Calculated properties

Ba2CuZnO4 [P4/mmm], neutral O vacancy (5-fold site), 32-atom cell
functional: HISS
density of states within about 0.4 eV of the Fermi level: 0.077 states/eV per atom